| Compound | Symmetry | Case | Functional | Result |
|---|---|---|---|---|
| monoclinic HfS3 | P21/m | - | r2SCAN+D3(BJ) | me* 0.65 m_0 |
| hexagonal Zr4N2SbS | P-6m2 | - | PBEsol | volume per atom 16 Å^3/atom |
| trigonal TePCl | P3m1 | keeping the TeAsCl lattice | HSE06+D3 | bulk elastic modulus 16 GPa |
| tetragonal AgSc4AlSe8 | P-42m | - | PBEsol | bulk elastic modulus 24 GPa |